Computed values

DFT-PBEsol gives interstitial N hopping along the Σ5 (310)[001] symmetric tilt grain boundary in RhAl with the CsCl structure (remark: not checked against measurements) a migration barrier along [001] of 0.32 eV, a migration barrier along [1-30] of 2.13 eV, a minimum migration barrier over directions, relative to the bulk value of 0.20 eV and a migration barrier in the easiest direction minus the bulk's, plus the segregation energy of -2.41 eV.
DFT (r2SCAN) gives Ti_Si-Ge_Si in 4H-carborundum (on the hexagonal site of Si and the quasi-cubic site of Si, net spin 0 μB at charge 0 and 1 μB at charge -1) (remark: the pair isn't bound at some charges; one charge would lose its carrier to a band; such values missed their lab check) an energy released on relaxing charge state 0 from the equilibrium geometry of charge state -1 to its own of 0.34 eV, an electron–phonon coupling strength (Huang–Rhys factor) in charge state 0, from the geometry of charge state -1 of 5.9, a 1D effective phonon energy ħΩ, charge 0, 0/-1 CCD of 49 meV, an energy released on relaxing charge state -1 from the equilibrium geometry of charge state 0 to its own of 0.26 eV, an electron–phonon coupling strength (Huang–Rhys factor) in charge state -1, from the geometry of charge state 0 of 4.6 and a 1D effective phonon energy ħΩ, charge -1, 0/-1 CCD of 44 meV.
harmonic transition-state theory on RPBE//rev-vdW-DF2 predicts that adsorbed Rh(acac)(CO)₂ → adsorbed Rh(CO)₂ + adsorbed acac on Rh(111) pre-covered by CO at 3.8 nm⁻² (1.57 nm² cell, acac: acetylacetonate) (remark: may be too fast, as any rise to the separated fragments isn't counted) has a base-10 logarithm of the forward reaction rate constant in s⁻¹ at 200 °C of 1.1, a base-10 logarithm of the forward reaction rate constant in s⁻¹ at 300 °C of 3.1, a base-10 logarithm of the forward reaction rate constant in s⁻¹ at 400 °C of 4.6 and a log10 of the reactive uptake coefficient at 300 °C, excluding site blocking by the layer of -11.5.
DFT (r2SCAN) gives AlN (space group F-43m) (in tension along [111], other stresses relaxed) (remark: not checked against measurements) an engineering tensile strain at peak stress of 15 %.
B3LYP-D4/C-PCM gives Si–O scission (cluster: Si(CH₃)(OH)₂-OSi(OH)₃, model for: low-k OSG, etchant: aq. HF₂⁻) (3 further explicit waters, etchant at 1 mol/L, associative path) (remark: this method missed its lab check) an increase in Gibbs energy at 25 °C across the pair of points setting the barrier in ωB97M-V of 59.5 kJ/mol.
PBE0-D3(BJ)//ωB97X-D3(BJ) predicts that the reactant complex of the gas-phase ligand exchange PtH2(MeCp)(CH3) + AlH3 → PtH3(MeCp) + AlH2(CH3) (singlet) (remark: not checked against measurements) has a ΔH(298 K) relative to separated reactants of -64.2 kJ/mol.
r2SCAN ΔSCF predicts that a Zn atom (neighbours O at 1.95, 1.96, 2.05 and 2.18 Å; H at 1.83 Å; nearest metal Zn at 2.76 Å; 1.83 Å from the defect) at an O vacancy with one H 4.6 Å away (charge -1; as H on metal; the missing O was bonded to 3 In and 1 Zn; the metals nearest to the vacant site are In at 1.7 Å, In at 2.3 Å, In at 2.5 Å, In at 2.5 Å and Zn at 3.5 Å) in a-InZnO (In:Zn = 1:1) (remark: not checked against measurements; a learned potential made the glass; it may ionize in a larger cell; metals trap two of the electrons, and in HSE06 such forms are almost never as stable as charge +1; without the cell's charged background, about 0.2 eV higher per unit of positive charge) has an EB(Zn 2p) − ⟨EB(Zn 2p, defect-free film)⟩ of -0.22 eV.
rev-vdW-DF2//r2SCAN+rVV10 predicts that the reaction O-AlBr2* + NH3 → O-AlBr(NH2)* + HBr (co-reactant's ligand exchange; following O-H* + AlBr3 → O-AlBr2* + HBr; the grafted Al is bonded to one O and one OH of the surface) on hydroxylated α-cristobalite SiO₂(101) (single silanols, 4.9 OH/nm²) (1.63 nm² cell) (remark: not checked against measurements; other bonds change too) has an E(separated products) − E(separated reactants) of -0.67 eV.
LAK on r2SCAN geometries predicts that Mn-doped 3C-SiC (F-43m) with 3.12% of the C sites substituted (1.5×10²¹ cm⁻³) (periodic array of neutral dopants, at the undoped r2SCAN lattice, site symmetry m, no spin-orbit coupling) (remark: not checked against measurements; another form is close in energy, and other methods may prefer it; the valence band edge is ill-defined) has a shift of the lowest minority-spin VBM-derived level upon doping of -0.337 eV, a spectral weight of the lowest VBM-derived level (minority spin) of 35 %, an energy shift on doping of the second-lowest component of the split valence band maximum in the minority-spin channel of -0.260 eV, a spectral weight of the next-to-lowest minority-spin level formed by the splitting of the top of the valence band of 25 %, a doping-induced shift of the third-lowest split valence-band-edge level in the minority-spin channel of 0.406 eV and a percentage spectral weight of the third-lowest split VBM level, minority spin of 14 %.
hybrid DFT (HSE06) predicts that the point defect As_O in antiferroelectric lead(II) zirconate (on the 4e site with 2 Zr + 2 Pb neighbours at a mean 2.33 Å) (remark: this charge state isn't settled) has a nearest-neighbour distance dNN of As (neighbour: Zr), charge -1 of 2.54 angstrom and an As dopant offset from the lattice site at q = -1 of 0.04 angstrom.
r2SCAN+rVV10 on rev-vdW-DF2 geometries predicts that an ordered monolayer of the carboxylic acid C7H6O2 (R-COOH → RCOO* + ½ H2, R = phenyl) on bare Nb(110) (3.72 molecules per nm², 2 per cell) (remark: this kind of calculation missed its lab check; such changes were mostly too negative; a carboxylate has bent over, and binds through its carbon too) has a coating-induced work function change of -1.27 eV.
harmonic transition-state theory on r2SCAN+rVV10//rev-vdW-DF2 gives the elementary step AlH(CH₃)₂* → Al(CH₃)₂* + H* on NiAl(110) (Al/Ni termination, Ni precoverage 22.4 nm⁻²) (0.94 nm² cell) (remark: the same calculation in rev-vdW-DF2 missed its lab check on clean surfaces' barriers; may include the slab's own magnetism) a reactive sticking coefficient at 300 °C (log10) of 0.0.
hybrid DFT (HSE06) predicts that W_Hf-Sn_Hf in monoclinic hafnium(IV) oxide (space group P2₁/c) (charge -1, spin 1/2, about C1 symmetry, nucleus: O with 2 Hf at 2.01 to 2.10 Å and 1 Sn at 2.06 Å, 4.61 Å from the atom with the most spin) (remark: this charge is never the stable one; may be spin-contaminated) has a local p-channel spin population (PAW-sphere projection) of -0.039 electrons.
transition-state theory on RPBE with r2SCAN+rVV10's prefactor gives an adsorbed Si monomer on Ru(0001) with a complete H adlayer occupying the threefold fcc sites (remark: the same calculation in r2SCAN+rVV10 missed its lab check on barriers) a site-to-site jump frequency per path along the easiest direction at 25 °C of 11 s⁻¹, a site-to-site jump frequency per path along the easiest direction at 100 °C of 2700 s⁻¹, a site-to-site jump frequency per path along the easiest direction at 250 °C of 1.4e+06 s⁻¹ and a site-to-site jump frequency per path along the easiest direction at 400 °C of 4.7e+07 s⁻¹.
LAK on r2SCAN geometries gives a Ga atom (bonded to 4 O; 3.45 Å from the defect) at interstitial H (charge -1; as a hydroxyl; nearest metals Ga at 2.6 Å, In at 2.6 Å, In at 2.6 Å, Ga at 3.1 Å and In at 3.2 Å) in a-InGaO (In:Ga = 1:1) (remark: such values missed their lab check; a learned potential made the glass; it may ionize in a larger cell; metals trap two of the electrons, and in HSE06 such forms are almost never as stable as charge +1; includes a lasting rearrangement of the glass) a NQCC C_Q for Ga-71 of -11.8 MHz.
r2SCAN on r2SCAN+rVV10 geometries gives the reaction Hf-O + CH3OH → Hf-OCH3 + H-O of one molecule with one Hf-O bond in HfSiO₄ in the amorphous state (at the bond with the lowest transition state found) (remark: barely checked against measurements; a learned potential made the glass; probably about 0.2 eV too low, to judge by coupled cluster on molecules; the search is unsure in glasses with a metal; includes the molecule's move from another atom, where it may react more easily) a barrier height from the molecule's lowest-energy configuration adjacent to the bond of 0.36 eV.
DFT (r2SCAN) gives a Ga atom (bonded to 4 O; 3.95 Å from the defect) at an O vacancy (charge +2; the missing O was bonded to 2 Ga and 1 Zn; nearest metals Ga at 2.0 Å, Zn at 2.1 Å, Zn at 2.7 Å, Ga at 3.2 Å and Ga at 3.2 Å) in amorphous In-Ga-Zn-O (In:Ga:Zn = 2:3:1) (remark: not checked against measurements; a learned potential made the glass; includes a lasting rearrangement of the glass; without the cell's charged background, about 0.2 eV higher per unit of positive charge; with the core hole its sign may differ) an initial-state Ga 1s binding energy relative to the average for gallium in the defect-free film of 0.16 eV and a defect-induced initial-state shift in the Ga 1s binding energy of the same atom of 0.20 eV.
DFT (r2SCAN) gives V_As-C_As in zinc-blende aluminium arsenide (charge +2, Cs symmetry, local vibrational mode: the 4th highest of 8, mostly of atoms other than the defect's C) (remark: the structure may be metastable in r2SCAN; may lie within the host's longitudinal optical band) a harmonic vibrational wavenumber of 426 cm-1.
DFT (LDA) predicts that perovskite BaTiO₃ with 1 Bi and 1 K for Ba per 8 formula units (lowest arrangement found, stress-free, space group P4mm, pseudocubic axes a ≤ b ≤ c) (remark: not checked against measurements; functionals give different space groups; includes local shifts around the defects) has an average a-axis polar displacement of titanium atoms of 0.000 angstrom, a polar displacement parallel to b averaged over titanium sites of 0.000 angstrom and a site-averaged Ti polar displacement δc of 0.173 angstrom.
DFT-PBEsol gives a random distribution of Ru on the Al sublattice of scandium trialuminide (space group Pm-3m) (2.9 per 100 lattice sites, or 4% of the Al sites) a typical dNN(Ru–Ru) of 5.16 angstrom, a typical dNN(Ru→Sc) of 2.87 angstrom, a typical dNN(Ru→Al) of 2.73 angstrom, a typical dNN(Sc–Sc) of 4.04 angstrom, a typical dNN(Sc→Al) of 2.86 angstrom and a typical dNN(Al–Al) of 2.85 angstrom.
DFT (r2SCAN) predicts that H interstitial in an amorphous In-Si mixed oxide (In:Si = 14:1 by moles of metal) (18 sampled sites that can trap electrons, Fermi level at the conduction band minimum) (remark: a learned potential made the glass; not checked against measurements) has a fraction of sites where charge state +1 has the lowest formation energy of 100 %.
r2SCAN+rVV10 predicts that a gain peak (mostly the Ge-H stretch of GeH bonded to Ge and two Si) in the infrared difference spectrum (after less before, reacting groups only, field normal to the surface, 20 cm-1 line width) of the step NH3(g) → NH2* + H* (at the two atoms of one dimer (bare Ge and bare Ge)) on otherwise H-covered Si(001)-2×1 (2.4 nm² cell) (remark: not checked against measurements; the product may have lower forms) has an increase in infrared intensity per cell (equivalent single line of the same height) of 23 km/mol.
G0W0@ωB97X-D3(BJ)//ωB97X-D3(BJ) gives gaseous TiCl3(OSiH3) (name: trichloro(siloxo)titanium) (remark: not checked against measurements) an IE of occupied level 7, numbered from the top with degenerate levels merged of 14.6 eV, an IE of occupied level 8, numbered from the top with degenerate levels merged of 15.6 eV, an IE of occupied level 9, numbered from the top with degenerate levels merged of 19.0 eV, an IE of occupied level 10, numbered from the top with degenerate levels merged of 24.7 eV and an IE of occupied level 11, numbered from the top with degenerate levels merged of 30.5 eV.
DFT (r2SCAN) gives V_Zr-Cᵢ in zirconium disilicide (space group Cmcm) (remark: not checked against measurements) a relative formation energy of C (most stable site = 0) under extreme Zr-rich conditions, at which a native defect forms at no energy cost of 3.40 eV, a relative formation energy of C (most stable site = 0) under extreme Si-rich conditions, at which a native defect forms at no energy cost of 0.00 eV and a relative formation energy of C (most stable site = 0) at chemical potentials midway between the two limits of 1.05 eV.
RPBE on rescaled rev-vdW-DF2 geometries predicts that an interstitial N atom in the subsurface layers of the Si/Ti-terminated TiSi(210) slab (axes b < c < a, the most weakly bound atom of an adsorbed layer of 5.1 N atoms/nm² (5 per cell), with the others left on the surface, most stable site up to 2.15 Å deep) (remark: the same calculation in rev-vdW-DF2 missed its lab check on pure metals) has an energy relative to adsorbed N of 0.34 eV.
r2SCAN + harmonic transition-state theory predicts that normal Si-O bond near the interface of a-Y₂O₃ on a-SiO₂ (0.7 Å into the amorphous SiO2 from interface 1, total charge 0, reaction: among the atoms of Si-O + a free H atom, a step that breaks Y-O, Y-O and Si-O and forms Y-O, Y-O, Y-O and O-H) (remark: one path at one site in one model; a more direct path may be much lower; an end point may not be fully relaxed; may include a change elsewhere in the stack; only H's modes are counted; no tunnelling; not checked against measurements) has a forward-rate isotope ratio, H over D, at T = 125 °C of 1.3, a forward-rate isotope ratio, H over D, at T = 400 °C of 1.4, a kr,H/kr,D at 125 °C of 7.3 and a kr,H/kr,D at 400 °C of 3.2.
HSE06 on r2SCAN+rVV10 geometries predicts that layered hexagonal (held flat) ZnS with Ca on 25% of the cation sites (stress-free, one quasi-random Zn36Ca12S48 cell) (remark: this method missed its lab check) has a calculated Eg (counting any defect levels) of 2.83 eV.
r2SCAN-D4//ωB97X-D3(BJ) predicts that the gas-phase formation of TaH(CH₃)₂Cl₂ and GeH₃CH₃ from Ta(CH₃)₃Cl₂ and GeH₄ via ligand exchange (remark: not checked against measurements) has an activation enthalpy ΔH‡ at 298 K for the singlet pathway from isolated reactants of 142.7 kJ/mol.
r2SCAN-D4//ωB97X-D3(BJ) gives the gas-phase abstraction Rh(EtCp)(CO)2 + NH2 → Rh(cyclo[C(CHCH3)CHCHCHCH])(CO)2 + NH3 (remark: the same calculation in ωB97M-V missed its lab check on activation energies) a Δ‡H at 298 K (doublet PES, referenced to separated reactants) of -4.3 kJ/mol.
r2SCAN+rVV10 predicts that the band of the O-H stretch of OH bonded to Ga (one mode per cell) at the reacting site before the step O-H* + SiMe3(NMe2) → O-SiMe3* + HNMe2 on amorphous InGaZnO4 with 6.9 OH per nm² (1.2 nm² cell) (remark: not checked against measurements; one small patch, and a learned potential made the glass) has an IIR per cell (E ⊥ surface) of 8.3 km/mol.
r2SCAN+rVV10 predicts that the band of the symmetric Si-C stretch of CH3 bonded to Mo and Si (one mode per cell) at the reacting site before the step Cl* + SiMe3* → SiMe3Cl (earlier: SiMe3Cl dissociates at its bond to Cl) on bare Mo(110) surface (1.1 nm² cell) (remark: such values missed their lab check in r2SCAN+rVV10) has an ω_harm of 594 cm-1 and a harmonic frequency with H replaced by D of 557 cm-1.
r2SCAN+rVV10 predicts that a bilayer of H-MoSTe (Te-Mo-S from the bottom) on MoSe2 in AbA AbA stacking (sites lettered from the bottom, anions in capitals, strained to a common lattice) (remark: not checked against measurements) has an energy difference ΔE with respect to the AbA BcB stacking order of 63.95 meV per unit cell, a distance from the top atomic plane of the lower layer to the bottom atomic plane of the upper layer of 4.046 angstrom and an out-of-plane potential difference (top minus bottom, in vacuum) of -1436.7 mV.